First-principles data

With PBEsol+DMFT, we obtain for Va_Mn (q = 0) (4-fold site) in cubic quadruple perovskite LaMn7O12 (periodic cell with 40 atoms) a maximum long-time d-shell magnetic moment in the paramagnetic phase of 3.992 μB and a largest instantaneous d-electron local moment of 4.069 μB.
With vdW-DF2, we obtain for the orthorhombic ordered Cd0.2Hg0.4Zn0.4Se(100) surface (space group Imm2) (film 4.2 angstroms in thickness) an ionisation energy of 5.39 eV.
With rev-vdW-DF2, we obtain for a nanosheet of triclinic SiAsS (space group P-1) (1-layer) a computed E_g of 1.89 eV.
Calculations on hexagonal nickel niobium phosphide (NiNbP2) (space group P63/mmc) with PET-OMat-S (machine-learned potential) yield a Hill-averaged shear modulus G_H of 100.8 GPa, an isotropic Young's modulus in the Voigt–Reuss–Hill (VRH) scheme of 251.9 GPa, a stiffness matrix element C11 of 290.9 GPa, a stiffness matrix element C12 of 133.6 GPa, a stiffness matrix element C13 of 88.92 GPa and a stiffness matrix element C33 of 304.6 GPa.